Simulation summary

When P21/c Ba2TiO4(10-1) on C2/m SrBi2O4(100) is calculated with r²SCAN+rVV10, the ideal work of separation (W_sep) is 0.46 J/m², the smallest cross-interface atomic separation is 2.70 Å and the interface dipole is -0.07 eV. We ran r²SCAN+rVV10 on a TiSi(001) [Pnma]/InSb(110) [F-43m] junction (remark: this method failed a lab check: work of separation) and found that its ideal work of separation (W_sep) is 1.45 J/m².